Simulation summary

r2SCAN on HSE06 geometries gives the La_Zr–v_O pair in zircon-type ZrSiO4 (charge 0, spin 1/2, about Cs symmetry, nucleus: La with 7 O at 2.31 to 2.45 Å, part of the defect, 3.62 Å from the atom with the most spin) (remark: this charge is never the stable one) a spin-up minus spin-down electron count in the atom's Voronoi cell of 0.074 electrons.
PBE0-D3(BJ)/SMD//B3LYP-D4 predicts that the aqueous-phase oxidation of Si(SiH3)F2-SiH3 (a model cluster for silicon) by HO2⁻ at the Si-Si bond (2 further explicit waters, etchant at 1 mol/L, multistep oxidation) (remark: this method missed its lab check; the change with temperature is unreliable) has a log10 of the pseudo-first-order Eyring rate constant per bond in s⁻¹ at 80 °C and 1 mol/L etchant of 7.5.
r2SCAN on r2SCAN+rVV10 geometries predicts that a surface Cu atom (bonded to 8 Cu, and to Ti of the adsorbate; level with the adsorbate-free surface's top heavy atom; one of 3 alike) beside the adsorbed product of the step Ti(NMe2)4 → Ti(NMe2)3* + NMe2* on bare Cu(100) (coverage 0.99 per nm²) (remark: the product may have lower forms) has a net Bader charge of the copper atom in the ground state of -0.12 e, a Q_Bader of Cu (final state, incl. core-hole charge) of 0.34 e and a spread of initial-state Cu 2p3/2 binding-energy shifts over like sites (maximum minus minimum) of 0.20 eV.
PBEsol ΔSCF on r2SCAN+rVV10 geometries predicts that an O atom (bonded to C) of intact adsorbed CO2 on amino-functionalized (001) facet of monoclinic-phase HfO2, carrying 3.8 NH2 bridges and 3.8 OH bridges per nm² (coverage 0.95 per nm²) (remark: not checked against measurements; the surface is metastable, as it has a lower form; at best metastable, as a reacted form is lower) has an O 1s core-electron binding energy shift (ΔCEBE) relative to O bound to C in an isolated CO2 molecule of -5.72 eV.